DFT results

At the r²SCAN level, an O vacancy with extra F near the Si(001)/SiO2 interface, model 3 (1.8 Å into the a-SiO2 from interface 1) (remark: one site in one model; not checked against measurements) shows a binding energy (positive if bound) relative to interstitial F 5.2 Å into the amorphous SiO2 (Fermi level at the VBM of Si) of 2.10 eV and a binding energy (positive if bound) relative to interstitial F 5.2 Å into the amorphous SiO2 (Fermi level at mid-gap of Si) of 1.34 eV.